Relaxed structures from a DFT study of Mg on Si's site next to O on C's site in SiC (P63mc)

They can include metastable forms and reference structures, such as a clean host or a free molecule. Learned potentials proposed many of the starting structures, and made any amorphous part.

A periodic cell (C199MgOSi199, charge -1, net moment 1 μB), relaxed in r2SCAN:
400
Lattice="15.3894 0 0 -7.6947 13.3276 0 0 0 20.1543" pbc="T T T"
Si 3.078 0.001 -0.001
Si 9.234 0.001 -0.001
Si 12.311 0.001 -0.001
Si -1.54 2.667 0
Si 1.538 2.666 -0.001
Si 4.617 2.666 -0.001
Si 7.695 2.667 0
Si 10.772 2.666 0
Si -3.078 5.33 0
Si -0.001 5.331 0
Si 3.078 5.332 -0.002
Si 6.156 5.331 0
Si 9.233 5.33 0
Si -1.539 7.996 -0.001
Si 1.539 7.997 -0.001
Si 4.617 7.997 -0.001
Si 7.695 7.996 -0.001
Si 10.772 7.994 -0.002
Si -6.156 10.662 -0.001
Si -3.078 10.662 -0.001
Si 0 10.663 -0.002
Si 3.078 10.663 0
Si 6.155 10.663 -0.002
C 3.078 0.003 1.885
C 6.158 0.002 1.882
C 9.235 0.001 1.887
C 12.31 0.001 1.887
C 15.386 0.002 1.882
C -1.54 2.667 1.888
C 1.537 2.668 1.885
C 4.618 2.668 1.885
C 7.696 2.667 1.888
C 10.772 2.666 1.889
C -3.078 5.331 1.889
C -0.001 5.333 1.888
C 3.078 5.334 1.886
C 6.156 5.333 1.888
C 9.233 5.331 1.889
C -1.539 7.996 1.887
C 1.539 7.998 1.888
C 4.617 7.998 1.888
C 7.694 7.996 1.887
C 10.772 7.993 1.884
C -6.157 10.663 1.886
C -3.077 10.663 1.886
C 0.001 10.663 1.885
C 3.078 10.663 1.888
C 6.154 10.663 1.885
Si -0.001 1.779 2.518
Si 3.078 1.781 2.518
Si 6.156 1.779 2.518
Si 9.233 1.778 2.521
Si 12.311 1.778 2.521
Si -1.539 4.443 2.521
Si 1.539 4.445 2.517
Si 4.616 4.445 2.517
Si 7.694 4.443 2.521
Si 10.772 4.443 2.521
Si -3.078 7.108 2.519
Si 0 7.109 2.52
Si 3.078 7.11 2.52
Si 6.156 7.109 2.52
Si 9.233 7.108 2.519
Si -4.617 9.77 2.512
Si -1.537 9.774 2.516
Si 1.538 9.775 2.52
Si 4.617 9.775 2.52
Si 7.692 9.774 2.516
Si -6.158 12.444 2.514
Si -3.076 12.444 2.514
Si 0.001 12.44 2.516
Si 3.078 12.44 2.519
Si 6.154 12.44 2.516
C -0.001 1.78 4.411
C 3.078 1.784 4.404
C 6.157 1.78 4.411
C 9.233 1.778 4.415
C 12.311 1.778 4.415
C -1.539 4.444 4.416
C 1.538 4.45 4.408
C 4.617 4.45 4.408
C 7.694 4.444 4.416
C 10.772 4.443 4.416
C -3.077 7.107 4.415
C -0.001 7.111 4.414
C 3.078 7.112 4.414
C 6.156 7.111 4.414
C 9.233 7.107 4.415
C -4.617 9.76 4.4
C -1.536 9.774 4.405
C 1.539 9.776 4.416
C 4.617 9.776 4.416
C 7.692 9.774 4.405
C -6.166 12.449 4.401
C -3.068 12.449 4.401
C 0.004 12.439 4.407
C 3.078 12.44 4.413
C 6.151 12.439 4.407
Si 6.162 0.001 5.031
Si 9.234 0 5.038
Si 12.311 0 5.038
Si 15.383 0.001 5.031
Si -1.537 2.666 5.041
Si 1.541 2.671 5.033
Si 4.614 2.671 5.033
Si 7.692 2.666 5.041
Si 10.772 2.665 5.04
Si -3.077 5.331 5.039
Si 0.001 5.334 5.038
Si 3.078 5.334 5.037
Si 6.154 5.334 5.038
Si 9.232 5.331 5.039
Si -4.617 7.995 5.034
Si -1.539 8.001 5.036
Si 1.538 7.999 5.039
Si 4.617 7.999 5.039
Si 7.695 8.001 5.036
Si -6.144 10.671 5.019
Si -3.09 10.671 5.019
Si -0.003 10.665 5.037
Si 3.078 10.665 5.039
Si 6.158 10.665 5.037
Si -4.617 13.322 5.036
C 9.235 0 6.925
C 12.31 0 6.925
C 3.078 0.065 6.941
C -1.538 2.665 6.929
C 1.536 2.684 6.908
C 4.619 2.684 6.908
C 7.693 2.665 6.929
C 10.772 2.665 6.929
C -3.078 5.331 6.929
C -0.002 5.337 6.925
C 3.078 5.337 6.925
C 6.157 5.337 6.925
C 9.233 5.331 6.929
C -4.617 7.998 6.93
C -1.54 7.997 6.927
C 1.537 8.001 6.928
C 4.618 8.001 6.928
C 7.695 7.997 6.927
C -3.04 10.637 6.917
C 9.196 10.637 6.917
C -0.001 10.665 6.93
C 3.078 10.664 6.929
C 6.157 10.665 6.93
C -1.532 13.322 6.91
C 7.687 13.322 6.91
Si -4.617 11.562 7.074
Si 1.504 0.919 7.575
Si 4.651 0.919 7.575
Si 7.695 0.885 7.563
Si 10.772 0.886 7.559
Si 13.85 0.885 7.563
Si 0.002 3.56 7.562
Si 3.078 3.552 7.555
Si 6.153 3.56 7.562
Si 9.232 3.551 7.56
Si 12.313 3.551 7.56
Si -1.538 6.221 7.557
Si 1.539 6.222 7.558
Si 4.616 6.222 7.558
Si 7.693 6.221 7.557
Si 10.772 6.216 7.559
Si -3.075 8.879 7.56
Si -0.003 8.889 7.558
Si 3.078 8.887 7.558
Si 6.158 8.889 7.558
Si 9.23 8.879 7.56
Si -1.541 11.558 7.559
Si 1.538 11.553 7.557
Si 4.618 11.553 7.557
Si 7.696 11.558 7.559
C 1.382 0.97 9.385
C 4.773 0.97 9.385
C 3.078 3.554 9.448
C 7.727 0.88 9.458
C 10.772 0.885 9.454
C 13.818 0.88 9.458
C -0.013 3.584 9.455
C 6.168 3.584 9.455
C 9.235 3.553 9.455
C 12.31 3.553 9.455
C -1.545 6.227 9.454
C 1.538 6.225 9.453
C 4.617 6.225 9.453
C 7.701 6.227 9.454
C 10.772 6.213 9.455
C -3.085 8.876 9.459
C -0.005 8.888 9.455
C 3.078 8.887 9.454
C 6.16 8.888 9.455
C 9.24 8.876 9.459
C 1.53 11.549 9.455
C 4.625 11.549 9.455
C -1.592 11.554 9.457
C 7.747 11.554 9.457
O -4.617 11.281 9.649
Mg -4.617 13.293 10.021
Si 0.001 0.032 10.07
Si 6.154 0.032 10.07
Si 9.241 0.002 10.079
Si 12.303 0.002 10.079
Si -1.536 2.663 10.073
Si 1.525 2.654 10.06
Si 4.631 2.654 10.06
Si 7.691 2.663 10.073
Si 10.772 2.663 10.076
Si -3.076 5.326 10.077
Si -0.005 5.339 10.077
Si 3.078 5.323 10.072
Si 6.16 5.339 10.077
Si 9.232 5.326 10.077
Si -1.536 7.992 10.081
Si 1.539 7.998 10.076
Si 4.616 7.998 10.076
Si 7.691 7.992 10.081
Si 10.772 7.977 10.087
Si -3.069 10.608 10.121
Si 9.224 10.608 10.121
Si -0.017 10.664 10.079
Si 3.078 10.661 10.077
Si 6.173 10.664 10.079
C -1.538 2.663 11.966
C 1.54 2.661 11.964
C 4.615 2.661 11.964
C 7.694 2.663 11.966
C 10.772 2.663 11.967
C -3.077 5.328 11.967
C 0 5.333 11.968
C 3.078 5.33 11.965
C 6.155 5.333 11.968
C 9.233 5.328 11.967
C -1.539 7.995 11.97
C 1.538 7.997 11.966
C 4.617 7.997 11.966
C 7.694 7.995 11.97
C 10.772 7.991 11.974
C -6.153 10.656 11.981
C -3.081 10.656 11.981
C -0.004 10.663 11.968
C 3.078 10.662 11.967
C 6.16 10.663 11.968
C -7.694 13.326 11.971
C -1.54 13.326 11.971
C 1.541 13.325 11.97
C 4.614 13.325 11.97
C -4.617 13.311 12.122
Si 3.078 1.748 12.601
Si 0.007 1.774 12.594
Si 6.148 1.774 12.594
Si 9.231 1.775 12.595
Si 12.314 1.775 12.595
Si -1.536 4.438 12.595
Si 1.541 4.431 12.591
Si 4.615 4.431 12.591
Si 7.691 4.438 12.595
Si 10.772 4.439 12.596
Si -3.076 7.103 12.601
Si 0.002 7.105 12.598
Si 3.078 7.104 12.594
Si 6.153 7.105 12.598
Si 9.231 7.103 12.601
Si -4.617 9.767 12.616
Si -1.537 9.771 12.607
Si 1.538 9.774 12.595
Si 4.617 9.774 12.595
Si 7.692 9.771 12.607
Si -0.006 12.445 12.597
Si 3.078 12.439 12.6
Si 6.162 12.445 12.597
Si -6.14 12.455 12.618
Si -3.095 12.455 12.618
C 0.001 1.775 14.497
C 3.078 1.791 14.512
C 6.154 1.775 14.497
C 9.233 1.776 14.493
C 12.311 1.776 14.493
C -1.539 4.441 14.492
C 1.538 4.443 14.492
C 4.617 4.443 14.492
C 7.694 4.441 14.492
C 10.772 4.441 14.493
C -3.078 7.106 14.496
C 0 7.107 14.494
C 3.078 7.108 14.491
C 6.155 7.107 14.494
C 9.233 7.106 14.496
C -4.617 9.772 14.505
C -1.537 9.77 14.499
C 1.539 9.773 14.492
C 4.616 9.773 14.492
C 7.693 9.77 14.499
C -6.174 12.426 14.521
C -3.06 12.426 14.521
C 0.003 12.438 14.495
C 3.078 12.438 14.495
C 6.152 12.438 14.495
Si 3.078 -0.001 15.104
Si 9.233 -0.001 15.115
Si 12.311 -0.001 15.115
Si -1.536 2.663 15.114
Si 1.542 2.666 15.119
Si 4.613 2.666 15.119
Si 7.691 2.663 15.114
Si 10.772 2.663 15.114
Si -3.077 5.328 15.115
Si 0.002 5.329 15.113
Si 3.078 5.328 15.112
Si 6.154 5.329 15.113
Si 9.232 5.328 15.115
Si -4.617 7.995 15.12
Si -1.538 7.994 15.118
Si 1.539 7.996 15.114
Si 4.616 7.996 15.114
Si 7.693 7.994 15.118
Si -3.073 10.662 15.128
Si 0.001 10.663 15.116
Si 3.078 10.662 15.115
Si 6.154 10.663 15.116
Si 9.229 10.662 15.128
Si -1.537 13.324 15.123
Si 7.692 13.324 15.123
C 3.078 -0.001 17.005
C 6.159 0.001 17.013
C 9.234 0 17.006
C 12.311 0 17.006
C 15.385 0.001 17.013
C -1.54 2.666 17.006
C 1.536 2.667 17.01
C 4.619 2.667 17.01
C 7.695 2.666 17.006
C 10.772 2.665 17.005
C -3.078 5.33 17.005
C -0.001 5.33 17.005
C 3.078 5.331 17.004
C 6.156 5.33 17.005
C 9.233 5.33 17.005
C -1.539 7.995 17.007
C 1.539 7.996 17.004
C 4.616 7.996 17.004
C 7.694 7.995 17.007
C 10.772 7.994 17.009
C -3.078 10.657 17.015
C 0 10.662 17.006
C 3.078 10.661 17.005
C 6.155 10.662 17.006
C 9.233 10.657 17.015
Si 1.54 0.888 17.635
Si 4.615 0.888 17.635
Si 7.696 0.89 17.637
Si 10.772 0.888 17.635
Si 13.849 0.89 17.637
Si -0.001 3.553 17.636
Si 3.078 3.553 17.635
Si 6.156 3.553 17.636
Si 9.233 3.553 17.635
Si 12.311 3.553 17.635
Si -1.539 6.218 17.635
Si 1.539 6.218 17.634
Si 4.616 6.218 17.634
Si 7.694 6.218 17.635
Si 10.772 6.217 17.635
Si -3.078 8.883 17.639
Si 0 8.884 17.635
Si 3.078 8.885 17.635
Si 6.155 8.884 17.635
Si 9.233 8.883 17.639
Si -4.617 11.552 17.637
Si -1.539 11.551 17.638
Si 1.539 11.551 17.635
Si 4.616 11.551 17.635
Si 7.694 11.551 17.638
C 1.538 0.889 19.531
C 4.617 0.889 19.531
C 7.697 0.89 19.531
C 10.772 0.89 19.53
C 13.848 0.89 19.531
C -0.002 3.555 19.532
C 3.078 3.555 19.531
C 6.157 3.555 19.532
C 9.234 3.554 19.531
C 12.311 3.554 19.531
C -1.54 6.219 19.53
C 1.538 6.22 19.53
C 4.617 6.22 19.53
C 7.695 6.219 19.53
C 10.772 6.217 19.53
C -3.078 8.883 19.533
C 0 8.885 19.53
C 3.078 8.885 19.531
C 6.156 8.885 19.53
C 9.233 8.883 19.533
C -4.617 11.551 19.532
C -1.538 11.551 19.532
C 1.539 11.551 19.53
C 4.616 11.551 19.53
C 7.693 11.551 19.532
Si -0.001 0.002 20.151
Si 6.157 0.002 20.151
